Calculations on the strontium calcium oxide SrCa4O5 [I4/m, No. 87] with r²SCAN, without spin-orbit coupling, over all directions yield a mean electron effective mass of 0.57 m_e.

Calculations on the calcium yttrium thorium antimonide Ca2YTh3Sb6 [C2/m, No. 12] with r²SCAN yield a formation energy of -1.24 eV/atom.